{"compound": "reaction CrO2(OH)(g) + e⁻ → CrO2⁺(g) + OH(g) + 2e⁻", "method": "ωB97M-V//ωB97X-D3(BJ)", "remark": "not checked against measurements; the double hybrid and the other functionals disagree", "thermochemical threshold energy at 0 K [eV]": 13.71}
{"compound": "the gas-phase dissociative ionization e⁻ + TiH2Cl2 → TiH2Cl⁺ (rearranged) + Cl + 2 e⁻", "method": "ωB97M-V//ωB97X-D3(BJ)", "remark": "not checked against measurements; unsure, as CCSD(T) disagrees", "thermochemical threshold energy at 0 K [eV]": 11.62}